Simulation summary

When CeRuSn(010) surface in C2/m (9.5 Å slab) is calculated with N12, the work function Φ is 3.31 eV.
When the (101) surface of Nb3B2 in P4/mbm (5.8 Å film) is calculated with r2SCAN+SOC, the work function Φ is 3.68 eV. When Nb3B2 (P4/mbm) is measured, the work function is 3.3 eV (thermionic emission).
When LaMgSi2(110) surface in I41/amd (6.0 Å slab) is calculated with vdW-DF, the work function Φ is 3.17 eV.
When In3PtY4(110) surface in P4/mmm (12.5 Å slab) is calculated with r²SCAN, the work function Φ is 3.50 eV.
When LaP2Rh2(100) surface in P4/nmm (6.2 Å slab) is calculated with r2SCAN+SOC, the work function Φ is 3.74 eV.
When Cu2GaZr(110) surface in Fm-3m (8.7 Å slab) is calculated with HISS, the work function Φ is 4.54 eV.
We ran r²SCAN on the (110) surface of Sr3Ca4Zn in P4/mmm (11.0 Å film) and found that its work function Φ is 2.66 eV.
We ran r²SCAN on Cu3MgNi2(0001) surface in R-3m (12.5 Å slab) and found that its work function Φ is 4.18 eV.
When Cl2CoS2(001) surface in C2/m (7.0 Å slab) is calculated with TM (remark: doubtful: a missing or small moment may come from starting with too little spin, or none), the work function Φ is 5.89 eV.
When a thin (100)-oriented layer of AlCa2F8 (thickness ≈ 13 Å, indices referred to the ordered cell, Mg substituted for the outermost Ca) is calculated with PBEsol, the work function Φ is 8.53 eV.
When AuCuIn4(101) surface in P4/mmm (11.1 Å slab) is calculated with WC, the work function Φ is 3.96 eV.
When BaPdZn2(001) surface in Cmcm (11.3 Å slab) is calculated with HSE06, the work function Φ is 3.35 eV.
We ran HSE06 on Mo11Ti(010) surface in Cmmm (19.9 Å slab) and found that its work function Φ is 4.62 eV.
We ran LDA on a free-standing 2D crystal of HfNbS8Sn2 in Pm (2 ML) (remark: doubtful) and found that its work function Φ is 5.95 eV.
When Ca5In4Zn(110) surface in P4/mmm (5.3 Å slab) is calculated with r2SCAN+SOC (remark: doubtful: the cells may differ in a second way, such as a distortion that only some of them made, so their differences needn't come from the stated change), the work function Φ is 2.98 eV.
We ran PBEsol on the (110) surface of CoNiCu3 in I4mm (5.3 Å film) and found that its work function Φ is 4.81 eV.
We ran HSE06 on GeLa3S2(001) surface in Immm (12.5 Å slab) and found that its work function Φ is 2.01 eV.
We ran MS1 on a thin (0001)-oriented layer of CoCu2Ni3 (≈12 Å thick, Ni → Pt substitution at the outermost Ni sites) and found that its work function Φ is 5.50 eV.
We ran HSE06 on the (001) surface of Sr3Au2Ga4 in C2/m (16.9 Å film) and found that its work function Φ is 2.54 eV.
When the (001) surface of ErTiGe in P4/nmm (7.6 Å film) is calculated with optPBE-vdW (remark: doubtful), the work function Φ is 2.99 eV.
We ran r2SCAN+SOC on S2Sc3Se(001) surface in Immm (11.1 Å slab) and found that its work function Φ is 2.84 eV.
We ran PBEsol on the (100) surface of SrZn2Sn2 in P21/m (9.4 Å film) (remark: doubtful) and found that its work function Φ is 3.75 eV.
When the (111) surface of Y3Al in Pm-3m (5.4 Å film) is calculated with PBEsol, the work function Φ is 3.48 eV.
We ran vdW-DF-cx on Co2IrTi3(10-10) surface in P-3m1 (7.3 Å slab) and found that its work function Φ is 3.64 eV.